Calculated properties

PBE0 predicts that BaHf$_{15}$O$_{31}$ (P1) has a density ρ of 9.70 g cm⁻³ and an E$_{compound}$ − E$_{competing}$ phases of 90 meV per atom.
PBEsol gives InNb$_3$N$_4$ (Pm$\bar{3}$m) a density ρ of 8.42 g cm⁻³, an E$_{compound}$ − E$_{competing}$ phases of 471 meV per atom and a DOS(E$_F$) of 0.60 per eV per atom.